1. TlCoFe2Cl8 (P-1): r2SCAN+U+rVV10 atomic volume 26 Å³ per atom